ωB97M-V//r2SCAN+rVV10 gives Ti(OMe)4 adsorbed on fluorinated monoclinic HfO2(-111), with 18.3 F per nm² (coverage 0.76 per nm², intact) (remark: not checked against measurements; counts from the monomer, though the vapour can be largely dimers; the surface is metastable, as it has a lower form; a bond of the surface opens) an adsorption energy (negative if bound) of -2.46 eV.
rev-vdW-DF2 gives RuO3 adsorbed on Ru(0001) already carrying 3.9 C adatoms per square nanometre (cell cross-section 1.02 nm^2) (remark: this method missed its lab check on clean surfaces; the layer rearranges into a higher form than its reference, and a lower one may exist; an adsorbed state may be short-lived; the search may have missed a lower arrangement of the layer) an adsorption energy E_ads (negative = bound) of -3.91 eV and a ΔΔE_ads vs. clean surface (positive = weaker binding) of 1.02 eV.